PBE+U predicts that triclinic Na5Co2F12 (P1, no. 1) (remark: the magnetic order is undecided) has a highest magnetic moment on any atom of 0.88 Bohr magnetons, a J_s of 0.05 T and a min(E_non-FM) − E_FM of -8 meV per magnetic atom.
r²SCAN gives rhombohedral Th2Co7 a highest magnetic moment on any atom of 1.67 Bohr magnetons, a J_s of 0.73 T, an abs((N_↑ − N_↓)/(N_↑ + N_↓)) at E_F of 62 % and a min(E_non-FM) − E_FM of 7 meV per magnetic atom.
r2SCAN+U predicts that orthorhombic KNiF4 (Cmcm, no. 63) has a highest magnetic moment on any atom of 0.88 Bohr magnetons, a J_s of 0.00 T and a min(E_non-FM) − E_FM of -14.1 meV per magnetic atom.
r²SCAN predicts that triclinic LiSrCu2F7 (P1, no. 1) (remark: the magnetic order is undecided) has a highest magnetic moment on any atom of 0.76 Bohr magnetons, a J_s of 0.00 T and a min(E_non-FM) − E_FM of -24.4 meV per magnetic atom.
r²SCAN gives monoclinic Ba2FeO4 (C2/m, no. 12) a highest magnetic moment on any atom of 2.88 Bohr magnetons, a J_s of 0.00 T and a min(E_non-FM) − E_FM of -9.8 meV per magnetic atom.
GGA-PBE predicts that Zn3FeTe4 (P-43m) has a highest magnetic moment on any atom of 3.13 Bohr magnetons, a J_s of 0.00 T, an abs((N_↑ − N_↓)/(N_↑ + N_↓)) at E_F of 0.0 % and a min(E_non-FM) − E_FM of -22 meV per magnetic atom.
r²SCAN predicts that tetragonal KCuCoS2 (I-4m2, no. 119) has a highest magnetic moment on any atom of 2.16 Bohr magnetons and a J_s of 0.00 T.
r²SCAN gives GdRh4Cd5 (P4/m) a highest magnetic moment on any atom of 7.04 Bohr magnetons, a J_s of 0.46 T, an abs((N_↑ − N_↓)/(N_↑ + N_↓)) at E_F of 2 % and a min(E_non-FM) − E_FM of 1 meV per magnetic atom.
r2SCAN+U predicts that tetragonal RbCuMnF6 (P-4m2, no. 115) has a highest magnetic moment on any atom of 3.84 Bohr magnetons, a J_s of 0.28 T, an abs((N_↑ − N_↓)/(N_↑ + N_↓)) at E_F of 100 % and a min(E_non-FM) − E_FM of -46 meV per magnetic atom.
r²SCAN gives tetragonal Ba2Mn2As2O (P-4m2, no. 115) a highest magnetic moment on any atom of 3.94 Bohr magnetons, a J_s of 0.00 T and a min(E_non-FM) − E_FM of -459 meV per magnetic atom.
r²SCAN gives monoclinic Cr2SeS2 (C2/m, no. 12) a highest magnetic moment on any atom of 2.92 Bohr magnetons, a J_s of 0.00 T, an abs((N_↑ − N_↓)/(N_↑ + N_↓)) at E_F of 0.0 % and a min(E_non-FM) − E_FM of -8 meV per magnetic atom.
r2SCAN+rVV10 gives triclinic Cs8Co2S6Br3 (P1, no. 1) (remark: the magnetic order is undecided) a highest magnetic moment on any atom of 2.27 Bohr magnetons, a J_s of 0.00 T and a min(E_non-FM) − E_FM of -36 meV per magnetic atom.
r2SCAN+rVV10 predicts that monoclinic vanadium phosphorus triselenide (C2/m, no. 12) has a highest magnetic moment on any atom of 2.33 Bohr magnetons, a J_s of 0.00 T and a min(E_non-FM) − E_FM of -203.6 meV per magnetic atom.
r²SCAN predicts that tetragonal MnBeGe (P4/nmm, no. 129) has a highest magnetic moment on any atom of 3.59 Bohr magnetons, a J_s of 0.00 T, an abs((N_↑ − N_↓)/(N_↑ + N_↓)) at E_F of 0.0 % and a min(E_non-FM) − E_FM of -143 meV per magnetic atom.
GGA-PBE gives tetragonal Cs2CuMnS4 (I-4, no. 82) a highest magnetic moment on any atom of 1.84 Bohr magnetons, a J_s of 0.10 T and a min(E_non-FM) − E_FM of 26 meV per magnetic atom.
r²SCAN gives Cu2FeO4 (I41/amd) a highest magnetic moment on any atom of 3.43 Bohr magnetons, a J_s of 0.33 T, an abs((N_↑ − N_↓)/(N_↑ + N_↓)) at E_F of 100 % and a min(E_non-FM) − E_FM of 124 meV per magnetic atom.
GGA-PBEsol gives orthorhombic MgFeSiO4 (Imm2, no. 44) a highest magnetic moment on any atom of 3.30 Bohr magnetons, a J_s of 0.00 T and a min(E_non-FM) − E_FM of -12 meV per magnetic atom.
r²SCAN gives tetragonal YFeC (I4/mmm, no. 139) a highest magnetic moment on any atom of 2.31 Bohr magnetons, a J_s of 0.00 T and an abs((N_↑ − N_↓)/(N_↑ + N_↓)) at E_F of 0.0 %.
GGA-PBE predicts that orthorhombic Cr2MnSi6 (Immm, no. 71) has a highest magnetic moment on any atom of 0.87 Bohr magnetons, a J_s of 0.00 T, an abs((N_↑ − N_↓)/(N_↑ + N_↓)) at E_F of 0.0 % and a min(E_non-FM) − E_FM of -12.7 meV per magnetic atom.
r²SCAN gives monoclinic CoICl (Cc, no. 9) a highest magnetic moment on any atom of 2.40 Bohr magnetons, a J_s of 0.00 T and a min(E_non-FM) − E_FM of -40 meV per magnetic atom.
GGA-PBE predicts that monoclinic Y2CrVO6 (P2_1/c, no. 14) has a highest magnetic moment on any atom of 2.29 Bohr magnetons, a J_s of 0.00 T and a min(E_non-FM) − E_FM of -21 meV per magnetic atom.
r2SCAN+rVV10 predicts that orthorhombic technetium(IV) chloride (Cmmm, no. 65) has a highest magnetic moment on any atom of 1.93 Bohr magnetons, a J_s of 0.00 T and a min(E_non-FM) − E_FM of -8.8 meV per magnetic atom.
r2SCAN+U predicts that Mg2CrRuO6 (R3) has a highest magnetic moment on any atom of 2.28 Bohr magnetons, a J_s of 0.00 T and a min(E_non-FM) − E_FM of -88 meV per magnetic atom.
r2SCAN+U predicts that rhombohedral SrMnCl6 (R3, no. 146) has a highest magnetic moment on any atom of 3.17 Bohr magnetons, a J_s of 0.17 T and a min(E_non-FM) − E_FM of 0.7 meV per magnetic atom.